* tantalum (Ta), (110)-oriented slab, ≈14 Å thick, Ta → W substitution at the outermost Ta sites: DFT (r2SCAN) work function 4.76 eV
* cobalt monosilicide (CoSi), (001)-oriented slab, ≈9 Å thick, Co → Fe substitution at the outermost Co sites: DFT (PBE) (remark: doubtful) work function 4.34 eV
* MnP-type nickel monosilicide [Pnma, No. 62], (100) slab, 10.4 Å thick layer: DFT (PBE) work function 4.83 eV; vs measured: NiSi (Pnma): work function = 4.82 eV
* Heusler NbRu2Al, (110) slab, 8.7 Å thick layer: DFT (r2SCAN) work function 4.47 eV